Simulation summary

Formula	Symmetry	Method	Result	measured
BeCaSi	I41md, #109	r2SCAN	ρ 2.28 g/cm³; decomposition energy ΔEd (compound minus competing phases) 104 meV atom⁻¹; energy of cohesion 3.84 eV/atom; total density of states (TDOS) at EF 0.33 per eV per atom	-
Zr2Ga2SiTe	Cmcm	r²SCAN+rVV10	ρ 6.74 g/cm³; energy of cohesion 4.89 eV/atom; total density of states (TDOS) at EF 0.428 per eV per atom	-
TaLi3Te4	P-43m, #215	r²SCAN+rVV10	ρ 4.27 g/cm³; decomposition energy ΔEd (compound minus competing phases) 90 meV atom⁻¹; energy of cohesion 3.64 eV/atom	-
Ni2Ca	P6/mmm, #191	r2SCAN	ρ 4.92 g/cm³; decomposition energy ΔEd (compound minus competing phases) 112 meV atom⁻¹; energy of cohesion 3.81 eV/atom; total density of states (TDOS) at EF 0.74 per eV per atom	-
NbHfS	P4/nmm, #129	r²SCAN+rVV10	ρ 9.40 g/cm³; decomposition energy ΔEd (compound minus competing phases) 57 meV atom⁻¹; energy of cohesion 6.61 eV/atom; total density of states (TDOS) at EF 0.47 per eV per atom	-
SnInF3	R-3, #148	optB86b-vdW	ρ 4.43 g/cm³; decomposition energy ΔEd (compound minus competing phases) 75 meV atom⁻¹	-
RuMnAs	P-62m, #189	r2SCAN	ρ 8.66 g/cm³; decomposition energy ΔEd (compound minus competing phases) -83 meV atom⁻¹; energy of cohesion 4.52 eV/atom; total density of states (TDOS) at EF 0.20 per eV per atom	-
Al7Pd2Ti	I4/mmm, #139	r2SCAN	ρ 4.53 g/cm³; decomposition energy ΔEd (compound minus competing phases) 14 meV atom⁻¹; energy of cohesion 4.37 eV/atom; total density of states (TDOS) at EF 0.32 per eV per atom	-
NbGeSb	P4/nmm	r2SCAN	ρ 8.31 g/cm³; decomposition energy ΔEd (compound minus competing phases) -47 meV atom⁻¹; energy of cohesion 4.66 eV/atom; total density of states (TDOS) at EF 0.23 per eV per atom	-
Na2ZrO3	C2/m	r2SCAN	ρ 4.13 g/cm³; decomposition energy ΔEd (compound minus competing phases) -162 meV atom⁻¹; energy of cohesion 5.54 eV/atom	Na2ZrO3 (C2/c): density = 4 g/cm³
TiGe3O8	P-4m2	r²SCAN+rVV10	ρ 4.50 g/cm³; decomposition energy ΔEd (compound minus competing phases) 269 meV atom⁻¹; energy of cohesion 5.33 eV/atom	-
CsCo2O4	I-4	r²SCAN+U	ρ 3.81 g/cm³	-
NiLaSb	P63/mmc, #194	r²SCAN+rVV10	ρ 7.52 g/cm³; decomposition energy ΔEd (compound minus competing phases) 45 meV atom⁻¹; energy of cohesion 4.95 eV/atom; total density of states (TDOS) at EF 0.33 per eV per atom	-
rhenium sulfide selenide	F-43m, #216	r²SCAN+rVV10	ρ 8.80 g/cm³; decomposition energy ΔEd (compound minus competing phases) -6 meV atom⁻¹; energy of cohesion 5.17 eV/atom	-
Be2ErSi2	I4/mmm, #139	r2SCAN	ρ 5.55 g/cm³; decomposition energy ΔEd (compound minus competing phases) 134 meV atom⁻¹; total density of states (TDOS) at EF 0.33 per eV per atom	-
ytterbium nickel borocarbide	I4/mmm, #139	r2SCAN	ρ 8.50 g/cm³; decomposition energy ΔEd (compound minus competing phases) -45 meV atom⁻¹; energy of cohesion 5.73 eV/atom; total density of states (TDOS) at EF 0.45 per eV per atom	-
Rh2SrP2	I4/mmm, #139	PBE	ρ 6.33 g/cm³; decomposition energy ΔEd (compound minus competing phases) 44 meV atom⁻¹; energy of cohesion 4.96 eV/atom; total density of states (TDOS) at EF 0.63 per eV per atom	-
GaScAu2O4	P2/m, #10	r²SCAN+rVV10	ρ 9.31 g/cm³; decomposition energy ΔEd (compound minus competing phases) 52 meV atom⁻¹; energy of cohesion 5.17 eV/atom	-
Ru2Sc4CsTe	Cmcm, #63	PBE	ρ 4.51 g/cm³; decomposition energy ΔEd (compound minus competing phases) -11 meV atom⁻¹; energy of cohesion 4.82 eV/atom; total density of states (TDOS) at EF 0.50 per eV per atom	-
Sn2Th	Cmcm, #63	PBE	ρ 9.10 g/cm³; decomposition energy ΔEd (compound minus competing phases) -25 meV atom⁻¹; energy of cohesion 4.74 eV/atom; total density of states (TDOS) at EF 0.40 per eV per atom	-
BaPd	Cmcm	PBE	ρ 6.49 g/cm³; decomposition energy ΔEd (compound minus competing phases) 6 meV atom⁻¹; energy of cohesion 3.36 eV/atom; total density of states (TDOS) at EF 0.17 per eV per atom	-
NiPaSb2	P4/nmm, #129	r2SCAN	ρ 10.19 g/cm³; decomposition energy ΔEd (compound minus competing phases) 37 meV atom⁻¹; energy of cohesion 4.61 eV/atom; total density of states (TDOS) at EF 0.65 per eV per atom	-
BeHg2F6	C2/c, #15	r²SCAN+rVV10	ρ 8.12 g/cm³; decomposition energy ΔEd (compound minus competing phases) 0 meV atom⁻¹; energy of cohesion 3.44 eV/atom	-
gallium telluride	P63/mmc, #194	r2SCAN	ρ 5.14 g/cm³; decomposition energy ΔEd (compound minus competing phases) -91 meV atom⁻¹; energy of cohesion 3.00 eV/atom	GaTe (monoclinic, C2/m): density = 5.44 g/cm³